Simulation summary

According to r2SCAN on HSE06 geometries, the Ti–O complex (Ti<sub>Zr</sub>–O<sub>i</sub>) in monoclinic ZrO<sub>2</sub> (charge -1, spin 1/2, about C1 symmetry, nucleus: O with 1 O at 2.04 Å and 3 Zr at 2.09 to 2.22 Å, 2.04 Å from the atom with the most spin) (remark: this charge is never the stable one) has a ¹⁷O quadrupolar coupling constant C<sub>Q</sub> of -4.29 MHz and a net spin within the atom's Voronoi cell of 0.390 electrons.

At the ωB97M-V//r2SCAN+rVV10 level, the ligand transfer F* + SiCl2(CH3)2 → Cl* + SiFCl(CH3)2, which hands Cl to a top Ga atom (originally bonded to 3 N and 3 F) on GaN(0001), with three F for every four top Ga atoms (1.40 nm² cell) (remark: not checked against measurements; the polar slab has an unscreened field) shows an E<sub>rxn</sub> for the most stable form of the surface found, isolated reactants to isolated products of -0.92 eV.

At the PBEsol on HSE06 geometries level, an N vacancy (charge -1; 3.4 Å into the amorphous Si3N4 from the interface at the Ga face (0001) of GaN; nearest its centre are Si at 1.3 Å, Si at 1.7 Å and Si at 1.8 Å) in a stack of polar-oriented GaN with Si<sub>3</sub>N<sub>4</sub> overlayers (remark: atoms' shifts narrowly missed their lab check; one small model of the interface) shows a defect-induced Si 2p XPS binding energy shift in the initial-state approximation for the one atom of the higher-valued of 2 types located 3.5 Å from the center of the defect of -0.39 eV.

At the r2SCAN level, the nearest metal to an H on metal at an O vacancy holding two H (charge 0) in amorphous InGaO_x (In/Ga = 2/1) (remark: such values missed their lab check, which had only other elements; a learned potential made the glass; some sites aren't minima in HSE06; some sites include a lasting rearrangement of the glass) shows a mean magnitude of the ¹¹⁵In quadrupolar coupling constant C_Q over 7 sites where that atom is In of 191 MHz, a min. absolute ¹¹⁵In QCC (C_Q, 7 In sites) of 111 MHz, a max abs(C_Q) for ¹¹⁵In over 7 sites where that atom is In of 422 MHz, a 1σ variation over 7 In sites in the unsigned ¹¹⁵In NMR quadrupolar coupling C_Q of 107 MHz, an average of abs(C_Q) for indium-115 over the 3 sites where it is bound to 4 O and 1 H of 244 MHz and an average of abs(C_Q) for indium-115 over the 4 sites where it is bound to 5 O and 1 H of 151 MHz.

At the HSE06 level, interstitial C (C<sub>i</sub>) in cubic Y<sub>2</sub>O<sub>3</sub> in No. 206 (in the lowest-energy configuration along its migration path) (remark: a rival form or path lies close; not checked against measurements) shows a lowest principal value of the defect elastic dipole, q = -2, Fermi energy at the valence-band maximum (expansion positive) of 6.0 eV, an elastic dipole tensor, middle principal component, q = -2, E<sub>F</sub> at VBM, positive if the defect expands the lattice of 8.6 eV and a maximum eigenvalue of the elastic dipole tensor P<sub>ij</sub> for q = -2 and E<sub>F</sub> = E<sub>VBM</sub> (positive = expansive) of 20.5 eV.

At the PBEsol level, the band of the O-H stretch of weakly hydrogen-bonded OH bonded to Si (the lower in wavenumber of 2 such; 2 modes per cell) at the reacting site before the step O-H* + Mo(NMe2)4 → O-Mo(NMe2)3* + HNMe2 on alpha-cristobalite SiO<sub>2</sub> (101) surface carrying 4.9 × 10¹⁴ single silanols/cm² (1.6 nm² surface cell) (remark: not checked against measurements; rough, from few k-points) shows an integrated IR absorption intensity per cell, summed over both in-plane polarisations of 1100 km/mol.

According to harmonic transition-state theory on RPBE//rev-vdW-DF2, the cleavage of adsorbed C<sub>2</sub>H<sub>2</sub> into 2 surface-bound CH fragments on the Si-terminated (210) facet of HfSi (unit cell with b < c < a) has a decadic logarithm of the forward rate coefficient in s⁻¹ at 200 °C of 0.6, a decadic logarithm of the forward rate coefficient in s⁻¹ at 300 °C of 2.9, a decadic logarithm of the forward rate coefficient in s⁻¹ at 400 °C of 4.5, a log10 of the backward rate constant in site⁻¹ s⁻¹ at 300 °C and unit coverages of 1.6 and a log10 of the reaction probability per incident gas molecule at 300 °C of -0.7.

At the transition-state theory on ωB97M-V//r2SCAN+rVV10 with a CCSD(T) cluster correction level, the reaction Ge-H* + AlCl3 → Ge-Cl* + AlHCl2 (ligand's swap with surface hydrogen) on H-terminated Ge(100)-(2×1) with one H per dimer atom (1.28 nm² supercell) (remark: not checked against measurements; the products lie above the transition state) shows a log₁₀ of the rate of crossing the barrier from the gas, per free site, in s⁻¹, at p = 1 Torr and T = 100 °C of -1.4, a log₁₀ of the rate of crossing the barrier from the gas, per free site, in s⁻¹, at p = 1 Torr and T = 200 °C of -0.8, a log₁₀ of the rate of crossing the barrier from the gas, per free site, in s⁻¹, at p = 1 Torr and T = 300 °C of -0.4, a log₁₀ of the rate of crossing the barrier from the gas, per free site, in s⁻¹, at p = 1 Torr and T = 400 °C of -0.1, a log10 of the surface reaction rate constant in s⁻¹, starting from the adsorbed state, at 100 °C of -1.1 and a log10 of the surface reaction rate constant in s⁻¹, starting from the adsorbed state, at 200 °C of 1.8.

At the HSE06 on r2SCAN geometries level, an In atom (neighbours O at 2.07, 2.12, 2.12, 2.18 and 2.18 Å; nearest metal Zn at 2.91 Å; 4.66 Å from the defect) at an O vacancy with one H 3.4 Å away (charge 0; as H on metal; the missing O was bonded to 1 Ga and 3 Zn; the metals nearest to the vacant site are Zn at 1.8 Å, Ga at 1.8 Å, Zn at 2.9 Å, Zn at 3.4 Å and Zn at 3.4 Å) in amorphous In-Ga-Zn-O (In:Ga:Zn = 1:1:2) (remark: not checked against measurements; a learned potential made the glass; this method's Ga and In couplings were 30 to 70% too small in two measured radicals; the isotropic part lacks core polarization; this form is never the stable one in HSE06) shows an a<sub>iso</sub>(¹¹⁵In) of 41.2 MHz, a ¹¹⁵In A-tensor principal value (smallest by absolute value) of 38.5 MHz, a ¹¹⁵In hyperfine interaction along the principal axis of second-strongest coupling of 39.0 MHz and a principal ¹¹⁵In hyperfine coupling constant of greatest magnitude of 46.1 MHz.

According to r2SCAN+rVV10//rev-vdW-DF2, the reaction Zr(CH3O)(MeCp)(CH3)* → Zr(MeCp)(CH3)* + CH3O* on Al-terminated D023-ZrAl3(110) (remark: this method puts whole depositions too far uphill) has a reaction energy at infinite separation of the adsorbed species of -0.28 eV.

At the r2SCAN with semicore states level, an O atom (bonded to 4 In at 2.11 to 2.25 Å) in amorphous In-Ga oxide (In:Ga = 3:1) (defect-free, quenched sample 7) (remark: such values missed their lab check; a learned potential made the glass) shows a ¹⁷O C_Q of 3.57 MHz.

At the transition-state theory on ωB97M-V//r2SCAN+rVV10 level, the reaction H2O(g) → OH* + H* (dissociative adsorption; OH goes to the In atom and H to the As atom) at two bonded surface atoms (bare In and bare As) on InAs(110) clean surface (1.57 nm² supercell) (remark: r2SCAN+rVV10 missed its lab check on barriers) shows a log₁₀ of the rate of crossing the barrier from the gas, per free site, in s⁻¹, at p = 1 Torr and T = 400 °C of -3.4, a log₁₀ of the rate of crossing the barrier from the gas, per free site, in s⁻¹, at p = 1 Torr and T = 550 °C of -2.2, a log₁₀ of the rate of crossing the barrier from the gas, per free site, in s⁻¹, at p = 1 Torr and T = 700 °C of -1.4, a log10 of the surface reaction rate constant in s⁻¹, starting from the adsorbed state, at 400 °C of 1.0, a log10 of the surface reaction rate constant in s⁻¹, starting from the adsorbed state, at 550 °C of 3.2 and a log10 of the surface reaction rate constant in s⁻¹, starting from the adsorbed state, at 700 °C of 4.7.

At the r2SCAN level, interstitial S (S<sub>i</sub>) in RhAl in No. 221 (most favorable position, S surrounded by 2 Al and 4 Rh atoms) (remark: rough, from a coarse k-mesh) shows a relaxation volume of 25.4 Å^3.

According to r2SCAN, bcc Mo Σ5 (210)[001] symmetrical tilt grain boundary with Y impurity (one impurity atom per 0.89 nm²) (remark: not checked against measurements) has an energy change on moving the solute from a substitutional site in bulk Mo to the free-surface site where cleavage leaves it of -2.47 eV.

At the r2SCAN+rVV10 level, the reaction Si2Cl6(g) → Si2Cl5* + Cl* (dissociative adsorption) at the two atoms of one dimer (bare Si and bare Si) on 2×1-reconstructed Si(001) with all other surface sites terminated by Cl (cell area 2.36 nm²) (remark: not checked against measurements) shows an E<sub>ads</sub> before reaction (negative = bound) of -0.65 eV and a reaction energy relative to the separated reactants of -2.20 eV.

According to PBEsol, the band of the S-H stretch of hydrogen-bonded SH2 bonded to Zn (the lower in wavenumber of 2 such; one mode per cell) at the reacting site before the step S-H* + HfCl4 → S-HfCl3* + HCl on zinc-blende ZnS(110) slab bearing two intact H<sub>2</sub>S, one SH and one H for every three surface Zn atoms (1.2 nm² surface cell) has a mean bond length ⟨r⟩ of the stretching bonds of 1.425 Å.